Simulation summary

Q: What does PBEsol give for ZrTiPd2Sn2 (space group P-4m2)?
A: The volume is 20 Å³/atom.

Q: What does PBE give for PbSiGe2 (space group No. 115) (P-4m2-ordered)?
A: The density of states within about 0.4 eV of the Fermi level is 0.118 states/eV per atom.

Q: What does HSE06 give for a nanosheet of bismuth sulfide (in-plane strain: +1%, biaxial)?
A: The calculated smallest direct gap is 2.203 eV.

Task: estimate the SevenNet-l3i5 (machine-learned potential) result for ZnCu2SiO4 (space group No. 164).
Answer: lowest optical phonon at the zone centre (negative if imaginary) 40.58 cm⁻¹

Q: What does PBE give for Cd4YAsO4 (space group No. 123)?
A: The calculated band gap is 0.0 eV.

Q: What does PBE give for WLa2Se6 (space group No. 148) (at 1.5 gigapascals)?
A: The density of states within about 0.2 eV of the Fermi level is 0.467 states/eV per atom.

Q: What does PBE+D4 give for In3Al3NSb5 (space group Pm) (remark: doubtful: it includes the strain energy of another functional's geometry)?
A: The formation energy is 0.0 eV/atom.

Task: estimate the MACE-MPA-0 (machine-learned potential) result for AlFe2V (space group No. 225).
Answer: volume 12 Å³/atom

Q: What does r²SCAN give for Sn5Ge3 (space group Cm) (Cm order with 50% unlike pairs)?
A: The formation energy is 0.1 eV/atom.

Q: What does PBE give for ordered In0.5Ga0.5Te (space group No. 23)?
A: The lattice constant a is 7.010 Å, the lattice constant b is 8.396 Å, the lattice constant c is 8.492 Å, the density is 5.844 g/cm³, the mean distance to the nearest neighbour is 2.912 Å and the shortest distance from Te to its first shell of neighbours is 2.693 Å.

Q: What does optB86b-vdW give for hafnium disulfide (space group No. 186)?
A: The electron effective mass is 0.61 m_e.

Task: estimate the PBE result for AlW (space group No. 123) (with the lattice vectors of TiAl).
Answer: mean distance to the nearest neighbour 2.822 Å and mean distance from the W site to its 12 nearest neighbours 2.842 Å

Q: What does revTPSS give for MoZr2HfC2N2 (space group No. 8) (biaxially strained by +0.75% in the (001) plane)?
A: The density of states within about 0.2 eV of the Fermi level is 0.496 states/eV per atom.

Q: What does optB86b-vdW give for AlMn3 (space group No. 139) (biaxially strained by -2% in the (001) plane)?
A: The density of states within about 0.2 eV of the Fermi level is 1.021 states/eV per atom, the mean Fermi velocity is 2.501 10⁵ m/s, the spin polarisation near the Fermi level is -42.94 %, the largest spin moment on one atom is 2.354 μB, the energy relative to the unstrained cell is 3.798 meV/atom and the mean in-plane stress, positive in tension is -2.547 GPa.

Q: What does PBEsol give for NiAs-type CuSn (space group No. 194) (remark: without LO-TO splitting)?
A: The highest zone-center phonon is 238 cm-1.

Q: What does PBE+D3(BJ) give for ordered W0.5Mo0.5SSe (space group No. 187) (biaxially strained by -3% in the (0001) plane)?
A: The strain normal to the (0001) plane is 1.122 %.

Task: estimate the PET-OMat-S (machine-learned potential) result for Li2SbNbO6 (space group No. 148) (+2% uniaxial deformation along [11-20]).
Answer: energy relative to the unstrained cell 2.785 meV/atom and uniaxial stress, positive in tension 4.071 GPa

Task: estimate the CHGNet 0.3.0 (machine-learned potential) result for Al3PAs2 (space group No. 44).
Answer: lowest optical phonon at the zone centre (negative if imaginary) 43.87 cm⁻¹

Task: estimate the Tersoff (force field) result for GeSi7 (space group Pmm2) (remark: without LO-TO splitting).
Answer: highest zone-center phonon 531 cm-1

Task: estimate the PET-OMat-S (machine-learned potential) result for Ni3Au3Sn2 (space group Amm2) (remark: doubtful: it relaxed to a cell whose proportions differ from the given one's by over 8%).
Answer: formation energy 0.0 eV/atom

Task: estimate the optB88-vdW result for LaTi2NbO7 (space group Cmcm) (on the lattice of LaY2NbO7).
Answer: calculated band gap 0.0 eV

Q: What does r²SCAN give for zirconium silicate (space group No. 5)?
A: The electron effective mass is 0.67 m_e.

Task: estimate the PBE+D3(BJ) result for Sn2PtS5Se (space group Cm) (+1% biaxial strain in the (100) plane).
Answer: hole mass (harmonic mean over directions) 0.495 m_e, energy relative to the unstrained cell 1.132 meV/atom and mean in-plane stress, positive in tension 0.900 GPa

Q: What does PBE give for nickel oxide (space group No. 225) (remark: not the ground state)?
A: The lattice constant a is 4.203 Å, the density is 6.682 g/cm³, the mean distance to the nearest neighbour is 2.102 Å, the shortest distance from Ni to its first shell of neighbours is 2.102 Å and the longest distance from Ni to its first shell of neighbours is 2.102 Å.
In experiments on it, a = 4.18 Å and the density is 6.67 g/cm³ (slightly nickel-deficient).